Simulation summary

DFT-HSE06 run on CrVO4-type InVO4, element: Cu finished: mean copper binding energy at interstitial sites = -0.80 eV, volumetric strain ΔV/V0 due to filling with Cu = 3.2 %, calculated bandgap of the Cu-filled structure = 1.96 eV